Calculated properties

## orthorhombic MgCu$_{2}$SiS$_{2}$Se$_{2}$ (No. 42)
TASK results
directional harmonic mean hole mass ⟨1/m$_{h}$*⟩⁻¹: 0.702 mₑ

## rhombohedral Li$_{2}$AgBiI$_{6}$ (No. 146)
DFT-PBEsol results
directional harmonic mean hole mass ⟨1/m$_{h}$*⟩⁻¹: 1.571 mₑ
G$_{VRH}$: 7.52 GPa
VRH Young's modulus: 19.62 GPa
single-crystal elastic constant C11: 31.71 GPa
single-crystal elastic constant C12: 14.31 GPa

## rhombohedral MgSiO$_{3}$ (No. 155)
DFT (LDA) results
directional harmonic mean hole mass ⟨1/m$_{h}$*⟩⁻¹: 2.727 mₑ

## RbAuH2I4 (I222)
DFT (LDA) results
directional harmonic mean hole mass ⟨1/m$_{h}$*⟩⁻¹: 0.817 mₑ

## monoclinic Al$_{4}$S$_{4}$TeSe (No. 8)
r2SCAN+D3(BJ) results
directional harmonic mean hole mass ⟨1/m$_{h}$*⟩⁻¹: 0.398 mₑ
max. Γ phonon freq. (computed cell): 492.4 cm^-1
energy relative to the composition-weighted average of Al$_{2}$S$_{2}$Se and Al$_{2}$S$_{2}$Te in their C2/m forms: 4.677 meV/atom

## ScKTe2 (P-3m1)
HLE17 results
directional harmonic mean hole mass ⟨1/m$_{h}$*⟩⁻¹: 0.382 mₑ

## monoclinic CsRbSnBrCl$_{3}$I$_{2}$ (No. 5)
DFT-r2SCAN results
remark: doubtful
directional harmonic mean hole mass ⟨1/m$_{h}$*⟩⁻¹: 1.187 mₑ

## Sr2AlNbO6 (P4/mmm)
DFT (LDA) results
directional harmonic mean hole mass ⟨1/m$_{h}$*⟩⁻¹: 1.232 mₑ

## rhombohedral CdBe$_{3}$Se$_{3}$Te (No. 160)
DFT-PBEsol results
directional harmonic mean hole mass ⟨1/m$_{h}$*⟩⁻¹: 0.390 mₑ
G$_{VRH}$: 32.66 GPa
VRH Young's modulus: 83.98 GPa
single-crystal elastic constant C11: 117.6 GPa
single-crystal elastic constant C12: 47.71 GPa

## triclinic B$_{6}$N$_{2}$P$_{2}$SbAs (No. 1)
DFT-r2SCAN results
remark: doubtful
directional harmonic mean hole mass ⟨1/m$_{h}$*⟩⁻¹: 0.447 mₑ

## ordered In0.25Ga0.25Al0.5Sb (Cm)
GAM results
directional harmonic mean hole mass ⟨1/m$_{h}$*⟩⁻¹: 0.093 mₑ

## hexagonal Sr$_{3}$BAsO$_{3}$ (No. 194)
DFT-r2SCAN results
remark: doubtful
directional harmonic mean hole mass ⟨1/m$_{h}$*⟩⁻¹: 1.130 mₑ

## PbSb2O6 (C2/m)
vdW-DF2 results
directional harmonic mean hole mass ⟨1/m$_{h}$*⟩⁻¹: 1.246 mₑ

## AgAlSiSe4 (I-4)
DFT-PBEsol results
directional harmonic mean hole mass ⟨1/m$_{h}$*⟩⁻¹: 0.974 mₑ
G$_{VRH}$: 20.83 GPa
VRH Young's modulus: 52.90 GPa
single-crystal elastic constant C11: 55.83 GPa
single-crystal elastic constant C12: 24.18 GPa

## Rb2AuBi (Cmcm)
DFT-PBEsol results
remark: doubtful
directional harmonic mean hole mass ⟨1/m$_{h}$*⟩⁻¹: 1.175 mₑ

## RbMgAsBr3Cl3 (P1)
sX-LDA results
remark: doubtful
directional harmonic mean hole mass ⟨1/m$_{h}$*⟩⁻¹: 4.059 mₑ